Calculated properties

| Formula | Space group | Functional | Magnetic moment per atom [μB/atom] |
|---|---|---|---|
| monoclinic As₄Ca₃ | P2₁/c | r²SCAN | 0.00 |
| Mg3Mn2TiO6 | C2 | r2SCAN+U | 0.67 |